1. tetragonal Cd2La2Sb2N [I4/mmm, tetragonal], constrained to the Mg2La2Sb2N lattice: LDA mean density of states in a window of roughly ±0.2 eV centred on E_F 0.356 states/eV per atom
2. tetragonal Ga7As6Bi [I-4m2, tetragonal]: HISS theoretical direct gap E_g,dir 0.766 eV
3. cubic Al3Co4Si4 [I-43m, cubic]: MS-B86bl theoretical band gap E_g 0.00 eV
4. trigonal In2AlAs3 [P3m1, trigonal], constrained to the In2AlSb3 lattice: r2SCAN mean nearest-neighbour (NN) spacing 2.731 Å, As-site bond length averaged over the 4 nearest neighbours 2.784 Å